1. TiNb3C4 (Cmmm): r2SCAN meta-GGA elastic tensor component C$_{44}$ 186 GPa, elastic tensor component C$_{55}$ 256 GPa, elastic tensor component C$_{66}$ 184 GPa